Computed values

CCSD(T)//ωB97X-D3(BJ) run on the gas-phase ion-pair formation e⁻ + SiCl2BrI → SiCl2Br⁺ + I⁻ + e⁻ (remark: not checked against measurements) finished: minimum energy thermochemically required for the reaction at 0 K = 7.81 eV